{"compound": "CdTe (cadmium telluride)", "system": "Li interstitial", "method": "hybrid DFT (HSE06)", "shortest Li–Te separation, defect charge +1 [Å]": 2.78}